Simulation summary

Within PBEsol0, zircon-type ZrSiO4 is found to have a computed band gap of 7.3 eV. Experimentally, ZrSiO4 (I41/amd) has a band gap of 6.5 eV (body-centred tetragonal, approximate experimental value).